We ran r2SCAN+rVV10 on ErTlSe₂ (R3̄m) (300 K) and found that its lattice contribution to the thermal conductivity along a within one grain of size 100 nm is 1.4 W m⁻¹ K⁻¹, its single-grain lattice thermal conductivity κ_l (b axis, 100 nm grain) is 1.4 W m⁻¹ K⁻¹ and its intragranular κ_lat along the c axis (grain size 100 nm) is 0.86 W m⁻¹ K⁻¹.

We ran r2SCAN+rVV10 on I-Cu2WS4 (I-42m) (at 600 K) and found that its lattice contribution to the thermal conductivity along a within one grain of size 100 nm is 3.4 W m⁻¹ K⁻¹, its single-grain lattice thermal conductivity κ_l (b axis, 100 nm grain) is 3.4 W m⁻¹ K⁻¹ and its intragranular κ_lat along the c axis (grain size 100 nm) is 0.51 W m⁻¹ K⁻¹.